Simulation summary

LiGe3P3 (No. 87) was studied in r2SCAN+rVV10, where its shear modulus of elasticity equals 15 GPa and its E equals 37 GPa. CoSn-type RhPb was studied in r2SCAN, where its shear modulus of elasticity equals 56 GPa and its E equals 146 GPa.